First-principles data

Q: What does RPBE//rev-vdW-DF2 give for the surface reaction H2(ad) → 2 H(ad) on Ru(0001) with coadsorbed C2H5 (3.9 nm⁻²) (cell cross-section 1.02 nm^2) (remark: an adsorbed state may be short-lived)?
A: The forward barrier Ea,fwd, referenced to the adsorbed reactant is 0.22 eV.